First-principles data

[RPBE//r2SCAN+rVV10] NH2-terminated α-cristobalite SiO2(101) at 4.9 NH2 nm⁻², etch step (*O)3Si(NH2) + H2O(g) → (*O)3Si(OH) + NH3(g) (H2O replacing NH2), 1.63 nm² surface cell (remark: r2SCAN+rVV10 missed its lab check on barriers; the surface is metastable, as it has a lower form): activation barrier relative to the adsorbed reactants = 1.47 eV, TS energy relative to isolated reactants = 1.25 eV, backward activation energy Ea,b (adsorbed products as reference) = 1.59 eV
[HSE06-D3(BJ)//r2SCAN+rVV10] a-Si3N4 with 4.3 NH2/nm² and 4.3 NH/nm², etch step (*N)SiF3 + HF(g) → *NH + SiF4(g) (HF breaking the last Si-N back bond, with a neighbouring group of the surface as the proton's relay; once the site has reacted with 2 HF), Si site, reactant r(Si-F) = 1.57, 1.58, 1.59 Å and r(Si-N) = 1.68 Å, rupture of the 1.68 Å bond, A_cell = 1.16 nm² (remark: r2SCAN+rVV10 missed its lab check on barriers; a higher saddle may lie on the way; its edge-sharing tetrahedra may be unusually reactive; one patch of a glass that a learned potential made; one site of one small amorphous model; the reference surface relaxed to a lower form; the surface is metastable, as it has a lower form): activation barrier relative to the adsorbed reactants = 0.57 eV, TS energy relative to isolated reactants = -0.19 eV, reverse barrier from an intermediate = 0.87 eV, max(E_later − E_earlier) over all pairs of states on the reaction pathway, desorption included = 0.57 eV
[ωB97M-V//r2SCAN+rVV10] β-ZrF4(-111) surface, ligand transfer F* + Al(CH3)3 → CH3* + AlF(CH3)2, which hands CH3 to a top Zr atom (originally bonded to 6 F), 1.80 nm² surface cell (remark: r2SCAN+rVV10 missed its lab check on barriers; a higher saddle may lie on the way; a lower path may exist): activation barrier relative to the adsorbed state = 0.35 eV, transition state energy with respect to the separated reactants = -0.48 eV, transition-state energy relative to the adsorbed products = 0.72 eV
[HSE06-D3(BJ)//r2SCAN+rVV10] bare Ge(100), with buckled dimers (p(2×2)), reaction SiCl4 → SiCl3* + Cl* (dissociative adsorption), 1.28 nm² cell (remark: r2SCAN+rVV10 missed its lab check on barriers): activation barrier relative to the adsorbed state = 0.44 eV, ETS relative to separated reactants = -0.20 eV, reverse reaction barrier = 1.57 eV, max(Ej − Ei) over all states i and later states j of the reaction path = 0.44 eV
[RPBE//r2SCAN+rVV10] (100)-oriented LiF surface, ligand transfer F* + BCl3 → Cl* + BFCl2, which hands Cl to a top Li atom (originally bonded to 5 F), 1.18 nm² surface cell (remark: r2SCAN+rVV10 missed its lab check on barriers; a lower path may exist; the saddle may be that of another motion): activation barrier relative to the adsorbed state = 0.26 eV, transition state energy with respect to the separated reactants = 0.42 eV, transition-state energy relative to the adsorbed products = 0.39 eV
[r2SCAN on r2SCAN+rVV10 geometries] amorphous InGaZnO4, reaction Zn-O + NH3 → Zn-NH2 + H-O of one molecule with one Zn-O bond, at one 1.97 Å bond picked as typical, with the attacked Zn bonded to 5 O, and the leaving O to 1 Zn and 3 In at angles of 92°, 115° and 139° to the bond (remark: barely checked against measurements; a learned potential made the glass; other bonds change too; probably about 0.2 eV too low, to judge by coupled cluster on molecules; the search is unsure in glasses with a metal; includes the molecule's move from another atom, where it may react more easily; the attacked bond doesn't fully break): activation energy relative to the molecule's lowest-energy state next to the bond = 1.87 eV
[HSE06-D3(BJ)//r2SCAN+rVV10] otherwise adsorbate-free InN(10-10) surface, reaction NH3(g) + H* → NH2* + H2(g) (exchange with a surface group; the molecule's H atom bonds to the surface group's H atom, and the rest of the molecule stays on the surface) at a surface In atom, 1.61 nm² surface cell (remark: not checked against measurements; a lower path may exist): activation barrier relative to the adsorbed state = 1.81 eV, ETS relative to separated reactants = 0.28 eV, energy barrier of the reverse surface reaction, from adsorbed products = 0.59 eV
[rev-vdW-DF2//r2SCAN+rVV10] H-saturated Si(100)-2×1 (two H per dimer, one on each Si), reaction Si-H* + B(OiPr)3 → Si-B(OiPr)2* + iPrOH (ligand exchange on a hydrogen-ended surface), 1.18 nm² supercell (remark: not checked against measurements): energy barrier relative to the adsorbed reactants = 1.98 eV, TS energy relative to isolated reactants = 1.37 eV, reverse energy barrier from the product state before desorption = 0.66 eV, overall barrier Eb (biggest climb from any state to a downstream state, up to and including desorption) = 1.98 eV
[HSE06-D3(BJ)//r2SCAN+rVV10] H-covered Si0.5Ge0.5(100) surface (2×1, 1 H on each dimer atom), etch step (*Si)Si(OH)3 + H2O(g) → *SiH + Si(OH)4(g) (H2O breaking the last Si-Si back bond; once the site has reacted with 2 H2O), 1.22 nm² cell, at the silicon atom that initially has bonds of 1.63, 1.64 and 1.64 Å to oxygen and 2.35 Å to silicon and loses the 2.35 Å bond (remark: r2SCAN+rVV10 missed its lab check on barriers; one random arrangement of the alloy): activation barrier relative to the adsorbed reactants = 1.32 eV, TS energy relative to isolated reactants = 0.91 eV
[RPBE//r2SCAN+rVV10] otherwise clean GaAs(001)-β2(2×4), reaction AsH3(g) + Cl* → AsH2* + HCl(g) (exchange with a surface group; the molecule's H atom bonds to the surface group's Cl atom, and the rest of the molecule stays on the surface) at a surface Ga atom at the trench's edge, a neighbouring As bears H, 2.55 nm² cell (remark: not checked against measurements): activation barrier relative to the adsorbed state = 1.52 eV, ETS relative to separated reactants = 1.45 eV, energy barrier of the reverse surface reaction, from adsorbed products = 0.79 eV
[r2SCAN+rVV10] Pd(111) with 1.0 Br per nm² on its terrace, etch step *PdBr + *Br → PdBr2(g) (the Pd is an adatom, and takes Br from the terrace), 1.05 nm² cell (remark: not checked against measurements; a higher saddle may lie on the way; another form of the site takes a further ligand with no barrier; r2SCAN+rVV10's magnetism here may be an artefact; the saddle may be that of another motion): barrier height = 0.04 eV, transition-state energy relative to the adsorbed products = 0.17 eV
[ωB97M-V//r2SCAN+rVV10] hydroxylated β-Ga2O3(010) with 5.8 terminal and 5.8 bridging OH/nm², reaction O-H* + SnCl4 → O-SnCl3* + HCl (first ligand exchange), 1.37 nm² surface cell (remark: r2SCAN+rVV10 missed its lab check on barriers): activation barrier relative to the adsorbed state = 1.38 eV, ETS relative to separated reactants = -0.43 eV, energy barrier of the reverse surface reaction, from adsorbed products = 0.14 eV
[ωB97M-V//r2SCAN+rVV10] otherwise H-terminated GaN(0001), reaction H2O(g) + Cl* → OH* + HCl(g) (exchange with a surface group; the molecule's H atom bonds to the surface group's Cl atom, and the rest of the molecule stays on the surface) at a surface Ga atom, θ_H = 0.75 ML, neighbouring Ga site occupied by H, cell area 1.05 nm² (remark: not checked against measurements; no saddle was found): activation barrier relative to the adsorbed state = 2.48 eV
[rev-vdW-DF2//r2SCAN+rVV10] clean monoclinic ZrO2(-111), reaction GaMe3 → GaMe2* + Me* (dissociative adsorption), 1.33 nm² supercell (remark: r2SCAN+rVV10 missed its lab check on barriers; the saddle may be that of another motion): energy barrier relative to the adsorbed reactants = 0.45 eV, TS energy relative to isolated reactants = -0.78 eV, reverse barrier height = 0.09 eV, overall barrier Eb (biggest climb from any state to a downstream state in the energy diagram) = 0.45 eV
[r2SCAN on r2SCAN+rVV10 geometries] phosphosilicate glass (PSG) with P:Si = 1:8 (Si32P4O74 model), reaction Si-O + CH3OH → Si-OCH3 + H-O of one molecule with one Si-O bond, bond with the minimum transition-state energy among those sampled (remark: barely checked against measurements; the glass is a bond-switching model; probably about 0.2 eV too low, to judge by coupled cluster on molecules): activation energy relative to the molecule's lowest-energy state next to the bond = 0.76 eV
[RPBE//r2SCAN+rVV10] otherwise adsorbate-free GaP(110) surface, reaction In(CH3)2* → InCH3* + CH3* (decomposition of an adsorbed fragment; the group's CH3 moves to a surface Ga atom that is three or more bonds from its site, and its In atom bonds to a surface Ga atom that is three or more bonds from its site) at two bonded surface atoms (Ga-CH3 and P-In(CH3)2), 1.25 nm² surface cell (remark: r2SCAN+rVV10 missed its lab check on barriers): forward activation energy = 0.55 eV, reverse reaction barrier = 0.28 eV
[rev-vdW-DF2//r2SCAN+rVV10] MgF2(110), ligand transfer F* + Ga(CH3)3 → CH3* + GaF(CH3)2, which hands CH3 to a top Mg atom (originally bonded to 5 F), 1.58 nm² cell (remark: r2SCAN+rVV10 missed its lab check on barriers; a lower path may exist; no saddle was found; the ligand ends on another atom): activation barrier relative to the adsorbed state = 2.36 eV
[ωB97M-V//r2SCAN+rVV10] amorphous Al2O3 with 7.2×10¹⁴ F atoms/cm², ligand transfer F* + SiBr4 → Br* + SiFBr3, which hands Br to a top Al atom (originally bonded to 2 O and 2 F), 1.11 nm² surface cell (remark: r2SCAN+rVV10 missed its lab check on barriers; one patch of a glass that a learned potential made; the surface is metastable, as it has a lower form): activation barrier relative to the adsorbed state = 0.76 eV, transition state energy with respect to the separated reactants = 0.05 eV, transition-state energy relative to the adsorbed products = 0.78 eV, largest cumulative energy rise from any state to a later one on the reaction and desorption pathway = 0.76 eV
[r2SCAN on r2SCAN+rVV10 geometries] amorphous Hf2Si2O5N2, reaction Hf-O + NH3 → Hf-NH2 + H-O of one molecule with one Hf-O bond, at one 1.96 Å bond picked for a low product, with the attacked Hf bonded to 6 O, and the leaving O to 2 Hf at an angle of 147° to the bond (remark: barely checked against measurements; a learned potential made the glass; other bonds change too; probably about 0.2 eV too low, to judge by coupled cluster on molecules; the search is unsure in glasses with a metal; includes the molecule's move from another atom, where it may react more easily; the attacked bond doesn't fully break): activation energy relative to the molecule's lowest-energy state next to the bond = 1.33 eV
[RPBE//r2SCAN+rVV10] clean GaN(11-20), reaction Ge (adatom) + Ga (top layer) → Ge (top layer) + Ga (adatom) (an adatom's exchange into the top layer), 1.14 nm² cell (remark: not checked against measurements): ΔE‡ (largest minimum-to-saddle-point energy rise) = 1.07 eV, reverse activation barrier, largest minimum-to-saddle rise = 1.59 eV
[ωB97M-V//r2SCAN+rVV10] clean InAs(111)B-2×2, reaction Ga(C2H5)3(g) → Ga(C2H5)2* + C2H5* (dissociative adsorption) at two atoms of one trimer (bare As and bare As), 1.92 nm² cell (remark: r2SCAN+rVV10 missed its lab check on barriers): activation barrier relative to the adsorbed state = 1.64 eV, ETS relative to separated reactants = 0.68 eV, max(Ej − Ei) over all states i and later states j of the reaction path = 1.64 eV
[r2SCAN+rVV10] bare NiO(100), etch step CCl4(g) → CCl3 (on 2 Ni) + Cl (on 1 Ni), where the CCl3 is held only through its Cl, with no bond from its C to the surface (CCl4 breaking its C-Cl bond), 1.38 nm² cell (remark: not checked against measurements; a spin crossing wasn't calculated; no Hubbard U): activation barrier relative to the adsorbed state = 0.61 eV, transition state energy with respect to the separated reactants = -0.24 eV, Ea,rev = 0.12 eV, largest cumulative energy rise between any state and a later one on the reaction pathway = 0.61 eV
[r2SCAN on r2SCAN+rVV10 geometries] amorphous Si36O75H6 cell representing SiO2 with one OH per six silicon atoms, reaction Si-OH + HBr → Si-Br + H2O of one molecule with one Si-OH bond, one representative site: d(Si–O) = 1.61 Å, ∠Si–O–H = 121°, attacked Si neighbors 4 O, leaving O neighbors 1 H + 1 Si (remark: barely checked against measurements; the glass is a bond-switching model; probably about 0.2 eV too low, to judge by coupled cluster on molecules; the highest of 2 saddles; a higher saddle may lie on the way): activation energy relative to the molecule's lowest-energy state next to the bond = 1.43 eV
[rev-vdW-DF2//r2SCAN+rVV10] F-covered monoclinic HfO2(-111), 18.3 F atoms/nm², ligand transfer F* + CCl4 → Cl* + CFCl3, which hands Cl to a top Hf atom (originally bonded to 5 F and 3 O), 1.31 nm² surface cell (remark: r2SCAN+rVV10 missed its lab check on barriers; a lower path may exist; the starting site has a lower form; the surface is metastable, as it has a lower form): activation barrier relative to the adsorbed state = 1.10 eV, transition state energy with respect to the separated reactants = 0.75 eV, transition-state energy relative to the adsorbed products = 0.10 eV
[RPBE//r2SCAN+rVV10] otherwise H-passivated C(110) diamond surface, reaction H(g) + SiH2Cl* → SiH2* + HCl(g) (abstraction by a radical) at a surface C atom, H* on an C next to the site, 1.07 nm² cell (remark: r2SCAN+rVV10 missed its lab check on barriers): activation barrier relative to the adsorbed state = 0.20 eV, ETS relative to separated reactants = 0.28 eV, energy barrier of the reverse surface reaction, from adsorbed products = 0.61 eV, max(Ej − Ei) over all states i and later states j of the reaction path, including the desorbed state = 0.28 eV
[rev-vdW-DF2//r2SCAN+rVV10] hydroxylated wurtzite ZnO(0001) facet with bridging OH groups at a density of 5.6 per square nanometre, reaction O-H* + O-ZnMe* → (O)2Zn* + CH4 (later ligand exchange; following O-H* + ZnMe2 → O-ZnMe* + CH4; the grafted Zn is bonded to one O and one OH of the surface), 1.08 nm² supercell (remark: r2SCAN+rVV10 missed its lab check on barriers; may be largely strain; the polar slab has an unscreened field): activation energy Ea = 1.47 eV, reverse energy barrier from the product state before desorption = 0.66 eV
[HSE06-D3(BJ)//r2SCAN+rVV10] H/Ge(001)-(2×1), H-covered everywhere but the reaction site, reaction Br* + H* → HBr(g) (recombinative desorption) at neighbouring atoms of two dimers in one row (Ge-Br and Sn-H), 2.56 nm² surface cell (remark: r2SCAN+rVV10 missed its lab check on barriers; the saddle may be that of another motion): forward activation energy = 1.76 eV, energy barrier of the reverse surface reaction, from adsorbed products = 0.01 eV, max(Ej − Ei) over all states i and later states j of the reaction path, including the desorbed state = 2.18 eV
[r2SCAN+rVV10] AlN(10-10), with one NH2 on each top Al and one H on each top N, reaction N-H* + N-Al(NH2)2* → (N)2Al(NH2)* + NH3 (condensation; following N-H* + AlMe3 → N-AlMe2* + CH4 and then N-AlMe2* + NH3 → N-AlMe(NH2)* + CH4 and then N-AlMe(NH2)* + NH3 → N-Al(NH2)2* + CH4; the grafted Al is bonded to one N and one NH2 of the surface), 0.93 nm² cell (remark: not checked against measurements; may be largely strain): activation energy Ea = 0.58 eV, reverse energy barrier from the product state before desorption = 0.26 eV
[rev-vdW-DF2//r2SCAN+rVV10] clean In2O3(111), bixbyite (D5_3) structure, ligand transfer O* + MoF6 → O-MoF5* + F*, which hands F to a top In atom (originally bonded to 5 O), 1.78 nm² surface cell (remark: not checked against measurements; a higher saddle may lie on the way; the ligand ends on another atom): activation barrier relative to the adsorbed state = 0.11 eV, transition state energy with respect to the separated reactants = -1.15 eV, Ea,rev = 0.52 eV, largest cumulative energy rise between any state and a later one on the reaction pathway = 0.11 eV
[RPBE//r2SCAN+rVV10] otherwise adsorbate-free InP(110) surface, reaction CH3* → CH2* + H* (decomposition of an adsorbed fragment; the group's H moves to a surface P atom that is three or more bonds from its site, and its C atom bonds to a surface In atom that is two bonds from its site) at two bonded surface atoms (In-CH3 and P-H), 1.47 nm² surface cell (remark: r2SCAN+rVV10 missed its lab check on barriers): forward activation energy = 2.88 eV, reverse reaction barrier = 0.92 eV